Computed values

compound & system & method & remark & d_Cl-Ga [Å] & vertical position with respect to the top non-H surface atom prior to adsorption [Å] \\
\hline
bare CoSi2(111), ending in a Si-Co-Si trilayer & Cl atom (in Cl2Ga; bonded to Ga) of reacted GaCl3 (split into Cl2Ga (on Co and Si) and Cl (on Co and Si)), coverage 0.91 per nm² & r2SCAN+rVV10 & other products may be lower & 2.11 & 3.6 \\